Q: What does r2SCAN give for GeSi (P-6m2)?
A: The calculated minimum vertical gap between the valence and conduction bands is 0.82 eV.

Q: What does HSE06 give for Tl3NbBr2F6 (P-3m1)?
A: The calculated minimum vertical gap between the valence and conduction bands is 2.87 eV, the calculated fundamental gap including spin–orbit effects is 2.36 eV and the calculated min. direct gap (incl. SOC) is 2.62 eV.

Q: What does HSE06 give for BaPbBe2F8 (C2/m)?
A: The calculated minimum vertical gap between the valence and conduction bands is 7.07 eV, the calculated fundamental gap including spin–orbit effects is 6.46 eV and the calculated min. direct gap (incl. SOC) is 6.46 eV.

Q: What does HSE06 give for orthorhombic O6RaTa2 (Pbam, orthorhombic)?
A: The calculated minimum vertical gap between the valence and conduction bands is 4.94 eV, the calculated fundamental gap including spin–orbit effects is 4.29 eV and the calculated min. direct gap (incl. SOC) is 4.83 eV.

Q: What does HSE06 give for monoclinic F6NaTiV (C2/c, monoclinic)?
A: The calculated minimum vertical gap between the valence and conduction bands is 3.34 eV.

Task: estimate the r2SCAN+U result for orthorhombic manganese gallate (MnGa2O4) (Imma, orthorhombic).
Answer: calculated minimum vertical gap between the valence and conduction bands 0.40 eV

Q: What does HSE06 give for trigonal CaCl9Cs3Mg2 (P-3m1, trigonal)?
A: The calculated minimum vertical gap between the valence and conduction bands is 6.51 eV and the calculated fundamental gap including spin–orbit effects is 6.35 eV.

Task: estimate the r2SCAN+rVV10 result for LiCuI2 (I-42d).
Answer: calculated minimum vertical gap between the valence and conduction bands 2.76 eV and calculated fundamental gap including spin–orbit effects 2.64 eV